Simulation summary

* the reaction Ru(Cp)* + O* → Ru(cyclo[CCHCHCHCH])* + OH* on Ru(10-15): harmonic transition-state theory on r2SCAN+rVV10//rev-vdW-DF2 (remark: the same calculation in rev-vdW-DF2 missed its lab check on barriers; the barrier may be far too high, as the path may not begin at the reactant's lowest pose) 200 °C forward rate constant per site at unit coverages, log10(k/s⁻¹) -2.8, 300 °C forward rate constant per site at unit coverages, log10(k/s⁻¹) 0.0, 400 °C forward rate constant per site at unit coverages, log10(k/s⁻¹) 1.9, log10 of the reverse reaction rate per site in s⁻¹ at unit coverages and 300 °C 3.0
* reaction of adsorbed MoO2F2 with adsorbed Si(CH3)3 to form adsorbed MoO2F and SiF(CH3)3 on Mo(110): harmonic transition-state theory on rev-vdW-DF2 (remark: this method missed its lab check on barriers; a lower minimum lies just before the saddle; only an estimate, as no saddle converged; further bonds break past the saddle) 200 °C forward rate constant per site at unit coverages, log10(k/s⁻¹) -2.5, 300 °C forward rate constant per site at unit coverages, log10(k/s⁻¹) 0.4, 400 °C forward rate constant per site at unit coverages, log10(k/s⁻¹) 2.4